| compound | space group | functional | result |
|---|---|---|---|
| BaSrZrNbO6 | F-43m | DFT-r2SCAN | bulk modulus 175 GPa |
| NbSe$_2$ (niobium diselenide) | P6$_3$/mmc, No. 194 | vdW-DF3-opt2 | magnetic moment 0.00 μB per atom |
| La$_2$CuIn$_3$ | P3m1, No. 156 | DFT-r2SCAN | bulk modulus 59 GPa |
| Cr$_5$Rh | P4/mmm, No. 123 | DFT-r2SCAN | volume 13.2 Å³ per atom |